{"formula": "tetragonal Rb2KMnF6", "sg": "I4/m, No. 87", "xc": "r²SCAN+U", "Curie–Weiss temperature [K]": 0.002}
{"formula": "monoclinic K2CoI4", "sg": "P2_1/m, No. 11", "xc": "r²SCAN+U+rVV10", "Curie–Weiss temperature [K]": -11}
{"formula": "triclinic C8H18N2O12Se2V2", "sg": "P-1, No. 2", "xc": "r²SCAN+U+rVV10", "Curie–Weiss temperature [K]": -5.8}
{"formula": "Ca2Mn2O7", "sg": "P-1", "xc": "r²SCAN+U", "Curie–Weiss temperature [K]": 38}
{"formula": "orthorhombic PbCdMn2F8", "sg": "Cmmm, No. 65", "xc": "r²SCAN+U", "Curie–Weiss temperature [K]": -6.8}
{"formula": "monoclinic Sr3Ti2VO9", "sg": "C2/m, No. 12", "xc": "r²SCAN+U", "Curie–Weiss temperature [K]": -53}
{"formula": "monoclinic AgTeO4", "sg": "P2_1/c, No. 14", "xc": "DFT (r2SCAN)", "Curie–Weiss temperature [K]": -109}
{"formula": "NiGaAtO6", "sg": "P-31c", "xc": "r²SCAN+U", "Curie–Weiss temperature [K]": -30}